Computed values

thermal atomic layer deposition of iridium on Ir(211) from IrCp(cod) followed by O3 and then H2, doses: 10 Pa for 2 s then 100 Pa for 10 s then 100 Pa for 10 s, with 5 s purges, cod: 1,5-cyclooctadiene / a mean-field microkinetic model on r²SCAN+rVV10//rev-vdW-DF2 (worse than guessing on published processes) (remark: this model missed its lab check; every site acts as a step edge in the model; the precursor already loosens a ligand as it lands; the model has no sink for the precursor's carbon, so any that stays limits growth; self-limited growth) / net Ir loading per cycle at T = 300 °C 1.0 atoms/nm² / net Ir loading per cycle at T = 400 °C 1.5 atoms/nm²
thermal ALD of IrAl on Al/Ir-terminated IrAl(110) from Ir(acac)(CO)2, then Al(N(CH3)2)3, then H2, doses: 10 Pa for 2 s then 100 Pa for 10 s then 100 Pa for 10 s, with 5 s purges, acac: acetylacetonate / a mean-field microkinetic model on r²SCAN+rVV10//rev-vdW-DF2 (worse than guessing on published processes) (remark: this model missed its lab check; growth from the precursor alone may be false; the model has no sink for the precursor's carbon, so any that stays limits growth; no growth of IrAl, with solid Al2O3 favoured; that may be false, as this functional puts deposition too far uphill) / net Ir loading per cycle at T = 200 °C 0.0069 atoms/nm²